HSE06 on r²SCAN geometries predicts that a Zn atom (bonded to 4 O; 3.66 Å from the defect) at an O vacancy holding two H (charge +2; as one H on metal and a hydroxyl; the missing O was bonded to 2 Ga and 1 Zn; nearest metals Ga at 1.8 Å, Ga at 1.9 Å, Zn at 2.1 Å, Ga at 2.5 Å and Ga at 3.7 Å) in amorphous In-Ga-Zn oxide (In:Ga:Zn = 2:1:1) (remark: such values missed their lab check; a learned potential made the glass) has a ⁶⁷Zn C_Q of 30.2 MHz. LAK on r²SCAN geometries gives an O atom (bonded to 2 In and 1 Zn; to 2 In and 2 Zn without the defect; 2.47 Å from the defect) at an O vacancy (charge +2; the missing O was bonded to 3 In; nearest metals In at 1.9 Å, In at 2.3 Å, In at 2.3 Å, Ga at 3.0 Å and Ga at 3.5 Å) in a-InGaZnO4 cooled at a rate of 3 × 10¹² K/s (remark: such values missed their lab check; a learned potential made the glass) a ¹⁷O QCC (C_Q) of 5.51 MHz. r²SCAN+rVV10//rev-vdW-DF2 gives 1,5-cyclooctadiene adsorbed as an adlayer on Rh(211) (1.07 nm² cell, cod: 1,5-cyclooctadiene) (remark: not checked against measurements; the slab's lower magnetic state isn't used) a coverage-averaged adsorption energy at 0.9/nm², per adsorbate, negative when stable of -3.17 eV, a coverage-averaged adsorption energy at 1.9/nm², per adsorbate, negative when stable of -2.96 eV and a coverage-averaged adsorption energy at 2.8/nm², per adsorbate, negative when stable of -2.44 eV. RPBE//r²SCAN+rVV10 gives the reaction MoOF4 → MoOF3* + F* on bare Mo(110) (1.12 nm² cell) (remark: not checked against measurements) a reaction energy to the adsorbed products relative to the separated reactants (annealed surface) of -2.79 eV. transition-state theory on CCSD(T)//PBE0-D3(BJ) predicts that the gas-phase reaction Mn(MeCp)(CO)3 + HF → MnF(CO)3 + MeCpH (remark: not checked against measurements; the saddle lies below the separated products; a large T1 diagnostic; the barrier from the reactants' complex may be much higher) has a log10(k_obs/s⁻¹) under pseudo-first-order conditions, 100 Pa co-reactant, 200 °C of -17.5, a log10(k_obs/s⁻¹) under pseudo-first-order conditions, 100 Pa co-reactant, 300 °C of -13.9 and a log10(k_obs/s⁻¹) under pseudo-first-order conditions, 100 Pa co-reactant, 400 °C of -11.4. r2SCAN meta-GGA gives an In atom occupying a Sn lattice site in α-stannous oxide (No. 129) (charge -1) (remark: such values missed their lab check, which had only other elements) an initial-state Sn 3d core-level binding energy shift relative to the pristine crystal, averaged over 4 atoms at 3.6 Å from the defect center (lower value of 2 inequivalent site types at that distance) of -0.24 eV, an initial-state Sn 3d core-level binding energy shift relative to the pristine crystal, averaged over 4 atoms at 3.6 Å from the defect center (higher value of 2 inequivalent site types at that distance) of -0.15 eV and an initial-state Sn 3d core-level binding-energy shift relative to the perfect crystal, averaged over 3 atoms 3.8 Å from the defect center of -0.23 eV. r2SCAN meta-GGA predicts that an O atom (bonded to 2 In and 1 Ga; 3.53 Å from the defect) at an O vacancy (charge 0; the missing O was bonded to 4 In; nearest metals In at 1.9 Å, In at 2.1 Å, In at 2.2 Å, Ga at 3.3 Å and In at 3.6 Å) in amorphous In-Ga-O with In:Ga = 1:2 (remark: such values missed their lab check; a learned potential made the glass) has a ¹⁷O QCC (C_Q) of 5.92 MHz and a quadrupole asymmetry parameter η of 0.83. B2GP-PLYP-D3(BJ)//ωB97X-D3(BJ) gives the gas-phase dissociative ionization e⁻ + TaCl5(OH2) → TaCl5⁺ + H2O + 2 e⁻ (remark: not checked against measurements) a thermochemical onset at 0 K of 10.97 eV.